Calculated properties

1. bare Cu(111), Cl atom (in Cl3MoO; bonded to Mo, and to Cu of the surface) of reacted MoOCl4 (split into Cl3MoO (on Cu) and Cl (on Cu)), coverage 1.14 per nm²: r2SCAN+rVV10 (remark: other products may be lower) bond distance R(Cl–Mo) 2.40 Å, Cl–Cu bond length to the surface 2.33 Å, vertical offset Δz from the highest non-H atom of the pre-adsorption surface 2.4 Å